DFT results

formula  symmetry  case  method  lattice thermal conductivity along the c axis at 300 K (BTE, r2SCAN) [W m⁻¹ K⁻¹]  expt.
orthorhombic BaSi2  -  temperature: 300  r2SCAN meta-GGA  1.45  thermal conductivity 1.55 W/(m K) (293 K, approximate)
Na5SrNbP4  Cmc21, no. 36  temperature: 300  r2SCAN meta-GGA  1.55  -